| Formula | Symmetry | Functional | ΔEf [eV/atom] |
|---|---|---|---|
| YZrOs4 | P-3m1 | PBE | -0.34 |
| Co2Rh4AsP2 | I4mm | r²SCAN | -0.55 |
| La2MgAl2S7 | No. 4 | r²SCAN | -1.84 |
| La2NiIr | No. 225 | r²SCAN | -0.45 |
| NaAlC | No. 129 | r²SCAN | 0.06 |
| Rb3B2C6 | R-3m | r2SCAN+rVV10 | -0.06 |
| Er5Pt3 | P63/mcm | r²SCAN | -1.14 |
| Tl3AsSe4 | No. 160 | r²SCAN | -0.34 |